First-principles data

[derived from HSE06, and from the study of doping limits (r2SCAN, against HSE06's band edges)] monoclinic LiHgGaS3 (space group Cc): span between the two doping limits = 1.15 eV
[r2SCAN+rVV10] (031) orthorhombic La2Th surface (space group Immm): work function = 3.47 eV
[r²SCAN] monoclinic CaLaLuHfO6 (space group Pc): density = 7.62 g/cm³, energy above competing phases = 11 meV/atom, cohesive energy = 7.09 eV/atom
[r²SCAN] tetragonal Sr4GeS2 (space group I4_1/amd): density = 3.61 g/cm³, energy above competing phases = 87 meV/atom, cohesive energy = 4.02 eV/atom
[r²SCAN] (013) orthorhombic CsNaSiAs2 surface (space group Fddd): surface energy = 0.27 J/m²
[r²SCAN] tetragonal B2CS (space group I-42d): calculated band gap = 1.62 eV
[r²SCAN] (100) tetragonal Cs3ZnCl5 surface (space group I4/mcm): ionization potential = 6.00 eV
[r²SCAN] (101) tetragonal K16Hg5Te8 surface (space group P4/mmm): surface energy = 0.24 J/m²